DFT results

| Formula | Symmetry | Case | Method | Ionisation energy [eV] |
|---|---|---|---|---|
| Rb₃H₆TeO₆Cl₃ | R3̄c | (022̄1)-oriented surface, top layer Rb (out of RbHO₂), then H, O, HCl, RbCl, Cl (out of HCl) and RbHO₂, from the bulk band edges | DFT-HSE06 | 7.6 |